DFT results

r²SCAN predicts that ZnPd2Cu [Fm-3m] (constrained to the MgPd2Cu lattice) has a near-Fermi-level density of states (DOS, window half-width ≈ 0.2 eV) of 0.172 states/eV per atom and a mean Fermi speed of 9.765 10⁵ m/s.
PET-MAD-S 1.6+D3(BJ) (machine-learned potential) predicts that La2WN4 [Fddd] (remark: without LO-TO splitting) has a top zone-centre optical mode of 879 1/cm.
r²SCAN gives Ba2SrCd2 [P-3m1] (on the lattice of Ba2SrIn2) a mean NN distance of 3.485 angstrom and a mean bond length between the Cd site and its 11 nearest neighbours of 3.682 angstrom.
vdW-DF3-opt1 predicts that ZrIr2Zn [P4/mmm] (+1.5% biaxial strain in the (110) plane) has a near-Fermi-level density of states (DOS, window half-width ≈ 0.2 eV) of 0.237 states/eV per atom, a mean Fermi speed of 5.733 10⁵ m/s, a strain energy Es of 8.683 meV atom⁻¹ and a direction-averaged in-plane stress σip (positive for tension) of 6.061 GPa.